Calculated properties

CHfNNb (P3m1, trigonal); SevenNet-l3i5 (machine-learned potential); shear modulus (VRH average) 133.8 GPa; polycrystalline Young's modulus (Hill) 348.6 GPa; elastic modulus C11 470.8 GPa; elastic modulus C12 206.2 GPa; elastic modulus C13 195.8 GPa; elastic modulus C33 521.8 GPa
AlGa2P2As (I-4m2); PET-OMAD-S (machine-learned potential); shear modulus (VRH average) 42.24 GPa; polycrystalline Young's modulus (Hill) 106.7 GPa; elastic modulus C11 139.6 GPa; elastic modulus C12 29.60 GPa; elastic modulus C13 55.99 GPa; elastic modulus C33 111.3 GPa
AlBNP (R3m, rhombohedral), shear strain of +3% between the [1-100] and [0001] directions; PBE+D3(BJ); shear modulus (VRH average) 119.9 GPa; polycrystalline Young's modulus (Hill) 291.8 GPa; strain energy per atom 2.638 meV per atom; shearing stress 2.450 GPa; Poisson's ratio (Voigt–Reuss–Hill average) 0.217
GaIn3P4 (P-43m, cubic); PBEsol; shear modulus (VRH average) 36.21 GPa; polycrystalline Young's modulus (Hill) 92.75 GPa; highest Γ-point phonon frequency of the simulation cell 327.1 cm⁻¹; excess enthalpy over a mechanical mixture of F-43m InP and F-43m GaP 16.01 meV per atom; Poisson's ratio (Voigt–Reuss–Hill average) 0.281; Vickers hardness H_V from an empirical formula 5.467 GPa